DFT results

At the r²SCAN level, AgAsSeS (space group Pm) shows an electric field gradient V_zz at Se of -28.8 ×10²¹ V/m², a η_Q(Se) of 0.24, an electric field gradient V_zz at S of 13.8 ×10²¹ V/m², a η_Q(S) of 0.09, a magnitude of e²qQ/h at the S site of 23.2 MHz and a highest NQR transition frequency for S of 11.6 MHz. According to r²SCAN, YScSe2 (space group R-3m, rhombohedral) has a ρλ product along the least favorable axis of 11.2 ×10⁻¹⁶ Ω m². According to r2SCAN+U, CeHg2In3Cl6 (space group C2/m, monoclinic) has a Ce 5d contribution to N(E_F) in states per eV per Ce atom of 0.00, a Ce 4f contribution to N(E_F) in states per eV per Ce atom of 0.00, a Hg 5d contribution to N(E_F) in states per eV per Hg atom of 0.00, an In 5s contribution to N(E_F) in states per eV per In atom of 0.005, an In 5p contribution to N(E_F) in states per eV per In atom of 0.014 and a Cl 3p contribution to N(E_F) in states per eV per Cl atom of 0.001. At the r2SCAN + spin-orbit coupling level, MnGaCr4S8 (space group F-43m) shows a net spin magnetization of 0.34 T. According to HSE, CaAl2GeO6 (space group C2/c, monoclinic) has a theoretical direct band gap of 5.24 eV and a bandgap calculated with spin–orbit coupling (SOC) of 5.24 eV. At the r2SCAN+rVV10 level, Ba2CuAsP (space group Pmmn) shows a bare plasma frequency ω_pl of 2.31 eV, an rms band velocity at the Fermi level of 4.30 ×10⁵ m/s, an electrical resistivity times electron MFP of 41.6 ×10⁻¹⁶ Ω m², an ω_p,min of 0.97 eV, a plasma frequency along the direction where it is highest of 3.59 eV and a product of resistivity and electron mean free path along the most favourable axis of 18.4 ×10⁻¹⁶ Ω m². According to r2SCAN+rVV10, C11H20Cl2GeN2 (space group Cc, monoclinic) has an average Bader charge of N of -1.30 e, an average Bader charge of H of 0.04 e, an average Bader charge of Ge of 1.03 e, an average Bader charge of C of 0.19 e and an average Bader charge of Cl of -0.64 e. According to r²SCAN, CsRb3K2F6 (space group C2/m, monoclinic) has an atomic volume of 22.0 Å³/atom. At the r²SCAN level, CrCo2Ni (space group R-3m) shows a Cr 3d contribution to N(E_F) in states per eV per Cr atom of 0.64, a Co 3d contribution to N(E_F) in states per eV per Co atom of 0.83 and a Ni 3d contribution to N(E_F) in states per eV per Ni atom of 0.83. At the r²SCAN level, K3ThF8 (space group Pm-3m, cubic) shows a magnetic moment of 0.08 Bohr magnetons per atom. According to r2SCAN+rVV10 shifted to the HSE06 gap, AgAlBrCl3 (space group P1, triclinic) has a static refractive index n(0) of 1.73, an ion-clamped dielectric constant of 3.00, a n(589 nm) of 1.76, a Δn(λ → ∞) of 0.027, a Δn at 589 nm of 0.030 and a V-number of 41. According to r²SCAN, MgAg2Al (space group Fm-3m, cubic) has a D(E_F) of 0.20 per eV per atom.